DFT results

Task: estimate the r2SCAN+rVV10 result for C6H15NO2 in P-1.
Answer: E above hull 46 meV atom⁻¹, cohesive energy per atom 4.22 eV atom⁻¹ and crystallographic density D_x 1.15 g/cm³